Computed values

Compound & Symmetry & Case & Theory & Calculated energy gap [eV] & experimental value \\
\hline
ordered Ge0.5Sn0.25Si0.25O2 & P1 & - & HSE03 & 4.86 & - \\
NaLi2Cu3Cl6 & P31m & - & DFT-LDA & 0.79 & - \\
ReAg2Cl6 & R-3 & free-standing 2D crystal, 1L & HSE06@PBE & 2.51 & - \\
SbSBr (antimony sulfobromide) & Pnma & - & PBE+D3 & 1.63 & optical gap 2.22 eV (optical absorption) \\
MgFeF4 & Cmmm & - & GGA-PBE & 0.00 & - \\
RbTaO3 (rubidium tantalate) & P4mm & - & HSE06@PBE & 4.18 & - \\
AlBN2 & P3m1 & (11-20) surface plane, thickness t = 7.1 Å & PBEsol+D3(BJ) & 2.47 & - \\
chalcopyrite cadmium germanium phosphide & - & - & HSE06@PBE & 1.61 & band gap 1.8 eV (0 K) \\